Calculated properties

Cobalt on the gold site (Co$_{\mathrm{Au}}$) (site 2 of 2) in ScAuO$_3$ (space group Cmmm) (substituted fraction x = 1/6) was studied in PBEsol+SOC, where its net spin moment of the cell equals 2.003 μB, its largest spin moment on one atom equals 1.655 μB and its largest orbital moment on one atom, in size equals 0.332 μB.